Calculated properties

Compound & Space group & Functional & Effective mass of electrons [m_e] \\
\hline
Ag1 La1 Po1 S1 & R-3m & r²SCAN+rVV10 & 0.89 \\
double perovskite Sr2NdBiO6 & - & r²SCAN & 0.57 \\
bismuth sesquioxide & Pbcn & r²SCAN & 0.56 \\
Cs1 Na1 O4 Os1 & I-4 & r²SCAN & 6.90 \\
Cl6 Hg1 Mo1 & P-1 & r²SCAN+U+rVV10 & 36.00 \\
TlTmGeCl6 & P312 & r²SCAN+rVV10 & 1.50 \\
C3H12N12O2 & P-1 & r²SCAN+rVV10 & 7.10 \\
B1 Cs1 Na2 Se3 & Pmmn & r²SCAN+rVV10 & 1.60 \\
Ca2TaMoO6 & C2/m & r²SCAN+U & 0.90 \\
Ag1 F5 V1 & C2/c & r²SCAN+U & 33.00 \\
Pt2 S3 Tl1 & R-3m & r²SCAN+rVV10 & 0.48 \\
Be2PN3 & Cmc21 & r²SCAN & 0.57 \\